Computed values

We ran r2SCAN+SOC on ordered In<sub>0.8</sub>Ga<sub>0.2</sub>P<sub>0.2</sub>As<sub>0.8</sub> (space group Imm2) (-1.6% uniaxial strain along [010]) and found that its volume is 26.5 Å³/atom.